Task: estimate the AM05 result for the (010) surface of NiCuAl in Imm2 (6.6 Å film) (remark: doubtful: it includes the strain energy of another functional's geometry).
Answer: surface energy 2.33 J/m2

Q: What does PBE+D3 give for the (110) face of aluminum arsenide (AlAs) (6.1 Å slab) (remark: doubtful: it includes the strain energy of another functional's geometry)?
A: The surface energy is 0.94 J/m2.

Q: What does PBEsol+D3 give for the (11-20) surface of Mg2CdZnO4 in P3m1 (6.7 Å film) (remark: doubtful: it includes the strain energy of another functional's geometry)?
A: The surface energy is 1.41 J/m2.

Q: What does r2SCAN give for the (001) surface of rutile GeO2 in P42/mnm (7.2 Å film) (remark: doubtful: it includes the strain energy of another functional's geometry)?
A: The surface energy is 2.51 J/m2.

Q: What does PET-OMat-S (machine-learned potential) give for the (010) surface of InGaS3 in Cm (5.8 Å film)?
A: The surface energy is 0.36 J/m2.

Q: What does PET-OMAD-S (machine-learned potential) give for PbSiGe2(11-20) in No. 156 (8.3 Å slab)?
A: The surface energy is 0.73 J/m2.

Task: estimate the r2SCAN result for alpha-bismuth(0001) (15.5 Å slab).
Answer: surface energy 0.17 J/m2
As measured, Bi (phase not stated) has a mean surface energy of 0.55 J/m² (523 K, approximate value).

Q: What does PET-OMat-S (machine-learned potential) give for PtPdSi2(010) in No. 11 (7.2 Å slab)?
A: The surface energy is 1.31 J/m2.

Q: What does MS2 give for the (11-20) surface of NbP in P-6m2 (8.2 Å film) (remark: doubtful: it includes the strain energy of another functional's geometry)?
A: The surface energy is 2.56 J/m2.

Q: What does LDA give for the (11-20) surface of wurtzite BeSe in P63mc (3.7 Å film) (remark: doubtful: it includes the strain energy of another functional's geometry)?
A: The surface energy is 0.54 J/m2.

Task: estimate the PBE result for Sc2AlN3(10-10) in No. 164 (8.1 Å slab).
Answer: surface energy 2.93 J/m2

Q: What does PET-OMat-S (machine-learned potential) give for the (0001) surface of ScAu3 in P63/mmc (9.6 Å film)?
A: The surface energy is 0.98 J/m2.

Q: What does WC give for the (001) face of titanium dioxide (TiO2) in No. 62 (4.5 Å slab) (remark: doubtful: it includes the strain energy of another functional's geometry)?
A: The surface energy is 0.82 J/m2.
Experiment gives TiO2 (rutile, P42/mnm) a mean surface energy of 2.2 J/m² (surface enthalpy).

Q: What does PBEsol give for the (10-10) face of indium (In) in No. 194 (5.7 Å slab)?
A: The surface energy is 0.43 J/m2.
As measured, In (I4/mmm) has a mean surface energy of 0.63 J/m² (generally measured just below the melting point).

Task: estimate the PBE result for Pt2GeSi(010) in No. 26 (6.1 Å slab).
Answer: surface energy 1.57 J/m2

Task: estimate the PBEsol result for ThCr2Si2-type SrCo2P2(101) in No. 139 (7.1 Å slab).
Answer: surface energy 1.28 J/m2

Q: What does PET-OMAD-S (machine-learned potential) give for SrPd2As2(100) in No. 129 (4.5 Å slab)?
A: The surface energy is 0.70 J/m2.

Q: What does PET-MAD-S 1.6 (machine-learned potential) give for W3Mo2(010) in No. 69 (6.7 Å slab)?
A: The surface energy is 3.31 J/m2.

Task: estimate the r2SCAN result for Ti2VMoN2(100) in No. 44 (6.0 Å slab).
Answer: surface energy 2.04 J/m2

Q: What does r2SCAN give for Ge2SiC(11-20) in No. 160 (8.8 Å slab) (remark: doubtful: it includes the strain energy of another functional's geometry)?
A: The surface energy is 0.91 J/m2.

Task: estimate the optB88-vdW result for HfTiVN3(010) in No. 44 (6.5 Å slab) (remark: doubtful: it includes the strain energy of another functional's geometry).
Answer: surface energy 1.66 J/m2

Q: What does PBE give for the (100) face of calcium metatantalate (CaTa2O6) in No. 136 (4.9 Å slab)?
A: The surface energy is 0.73 J/m2.

Task: estimate the PET-MAD-S 1.6 (machine-learned potential) result for YScN2(110) in No. 123 (4.7 Å slab).
Answer: surface energy 1.06 J/m2

Q: What does revPBE give for the (100) surface of beta-tin-type InSb in I-4m2 (14.9 Å film) (remark: doubtful: it includes the strain energy of another functional's geometry)?
A: The surface energy is 0.26 J/m2.